First-principles data

Formula	Space group	Method	Remark	Formation energy from the elements [eV/atom]
Sc2AgIn	Fm-3m	SevenNet-0 (machine-learned potential)	-	-0.40
IrCo7	Fm-3m	optB86b-vdW	-	0.04
Rb4Br2IClF4	Amm2	SevenNet-l3i5 (machine-learned potential)	-	-1.89
HfTeSe2S2	P-1	rVV10	-	-0.73
Cs2ZnH4	I4/mmm	OFR2	-	-0.17
SrZn2CdGa	I4mm	DFT (PBEsol)	-	-0.27
CaZn4Si3	P4/mmm	r2SCAN+SOC	-	-0.17
Ba2SrCa3As6	R32	DFT (r2SCAN)	-	-1.29
Ag2In2SeSTe2	C2	SevenNet-0 (machine-learned potential)	-	-0.36
RbAg5	P6/mmm	hybrid DFT (HSE06)	doubtful: it includes the strain energy of another functional's geometry	0.05
NaCd2InS4	I-42m	PET-MAD-S 1.6 (machine-learned potential)	-	-0.95
ScLiO2	R-3m	revTPSS	doubtful: it includes the strain energy of another functional's geometry	-2.86
Ca3Ag2Cu	Cmmm	BEEF-vdW	-	-0.25
CuMn2SnO6	R3	DFT (PBEsol)	-	-1.41
Ag3ScIn2Te6	C2	SevenNet-0 (machine-learned potential)	-	-0.44
SrSb2O4	C2/m	rVV10	-	-2.01